Task: estimate the r2SCAN+U result for FeAuO$_3$ (C2/m, no. 12).
Answer: electron mass (along b) 0.49 m_e, electron mass (at 35° from [101]) 1.5 m_e and electron mass (at 22° from [10−1]) 7.2 m_e

Q: What does DFT (r2SCAN) give for KLiO (Cmce)?
A: The elastic constant (C11) is 49.2 GPa, the elastic constant (C12) is 7.2 GPa, the elastic constant (C13) is 16.0 GPa, the elastic constant (C22) is 119 GPa, the elastic constant (C23) is 41.3 GPa and the elastic constant (C33) is 102 GPa.

Q: What does r2SCAN+rVV10 give for PtF$_6$ (platinum(VI) fluoride) (Pnma, no. 62)?
A: The mean Bader basin volume (Pt) is 10.3 Å³ and the mean Bader basin volume (F) is 13.1 Å³.

Q: What does DFT (r2SCAN) give for AuSe$_2$ (P2$_1$/m, no. 11)?
A: The permittivity at 633 nm (ε1) is 16 and the permittivity at 633 nm (ε2) is 19.

Q: What does r2SCAN+U give for Ca2FeAl2HSi4BO16 (P-1)?
A: The elastic constant (C24) is 17.3 GPa, the elastic constant (C25) is 0.5 GPa, the elastic constant (C26) is 4.2 GPa, the elastic constant (C34) is 4.1 GPa, the elastic constant (C35) is 5.4 GPa and the elastic constant (C36) is -0.4 GPa.

Q: What does DFT (r2SCAN) give for WFeRhIr (I$\bar{4}$m2, no. 119)?
A: The net magnetic moment is 0.70 μB/atom.

Q: What does r2SCAN+rVV10 shifted to the HSE06 gap give for Na$_2$PuBr$_2$Cl$_4$ (C2/m, no. 12)?
A: The refractive index at 589 nm (along b) is 1.85, the refractive index at 589 nm (at 11° from c) is 1.88 and the refractive index at 589 nm (at 41° from a) is 2.05.

Q: What does r2SCAN+U+rVV10 give for Ag2Cu2Cl7 (P-1)?
A: The energy above hull is 102 meV/atom and the density is 3.69 g/cm³.

Task: estimate the DFT (r2SCAN) result for Zr$_4$Nb$_2$C$_3$S$_3$ (C2/c, no. 15).
Answer: field gradient Vzz (Nb) 3.29 ×10²¹ V/m², field gradient's asymmetry (Nb) 0.35, quadrupole coupling size (Nb) 25.5 MHz and highest NQR line (Nb) 4.20 MHz

Q: What does DFT (r2SCAN) give for Fe3CoP4 (Pm)?
A: The bulk modulus is 187 GPa.

Task: estimate the DFT (r2SCAN) result for La3YGe2C (Immm).
Answer: electrons per atom (filled shells, Ge 4p) 3.2, band centre from the Fermi level (filled shells, Ge 4p) -1.46 eV, electrons per atom (filled shells, C 2p) 3.2 and band centre from the Fermi level (filled shells, C 2p) -2.00 eV

Q: What does DFT (r2SCAN) give for Hf$_2$Cu$_2$Al (P4/mbm, no. 127)?
A: The field gradient Vzz (Hf) is -20.8 ×10²¹ V/m², the field gradient's asymmetry (Hf) is 0.59, the quadrupole coupling size (Hf) is 1693 MHz, the highest NQR line (Hf) is 349 MHz, the field gradient Vzz (Cu) is 2.08 ×10²¹ V/m² and the field gradient's asymmetry (Cu) is 0.34.

Task: estimate the DFT (r2SCAN) result for Sc$_4$FeCo (P4/mmm, no. 123).
Answer: net magnetic moment 0.30 μB/atom

Task: estimate the DFT (r2SCAN) result for BaMnCuAs2 (I-4m2) (remark: metallic, and in good metals electrons carry most of the heat).
Answer: electronic thermal conductivity by Wiedemann Franz at 300 K (PBEsol) 17 W/(m K), bulk over shear modulus 1.91, longitudinal sound speed 4.02 km/s, transverse sound speed 2.23 km/s, mean sound speed 2.48 km/s, Debye temperature 263 K and minimum lattice thermal conductivity 0.60 W/(m K)

Task: estimate the DFT (r2SCAN) result for RbPaGeO$_5$ (C2/c, no. 15).
Answer: nearest neighbours (Ge–O) 1.77 Å, nearest neighbours (Pa–O) 2.11 Å and nearest neighbours (Rb–O) 2.71 Å

Task: estimate the r2SCAN+rVV10 result for La$_3$Bi$_7$ (Cmmm, no. 65).
Answer: states at the Fermi level per eV per atom of its element (La 5d) 0.42, states at the Fermi level per eV per atom of its element (La 4f) 0.15, states at the Fermi level per eV per atom of its element (Bi 6s) 0.035 and states at the Fermi level per eV per atom of its element (Bi 6p) 0.46